Simulation summary

With PBEsol + non-self-consistent spin-orbit coupling on rescaled r2SCAN geometries, we obtain for a substrate-free layer, 4.05 nm thick, parallel to the (111) plane of Au (space group #225) (17 monolayers, 300 K, transport along [1-21]) (remark: not checked against measurements) a ballistic conductance per width of 43.7 G₀/nm, a ballistic conductance per cross-sectional area of 0.846 ×10¹⁵ S/m², a ratio to the bulk's ballistic conductance per area of 0.957 and a ratio to the bulk's conductivity (at the same constant relaxation time) of 0.939.

With DFT-r2SCAN, we obtain for a substrate-free layer, 1.86 nm thick, parallel to the (111) plane of Cu (space group #225) (slab of 9 atomic layers, ordered F adlayer (9 atoms/nm²) on the top surface, 300 K, transport along [10-1]) (remark: not checked against measurements) a ballistic conductance per width (Fermi level shifted by -0.2 eV) of 21.1 G₀/nm, a ballistic conductance per width (Fermi level shifted by -0.1 eV) of 21.6 G₀/nm, a ballistic conductance per width (Fermi level shifted by +0.1 eV) of 20.2 G₀/nm and a ballistic conductance per width (Fermi level shifted by +0.2 eV) of 20.3 G₀/nm.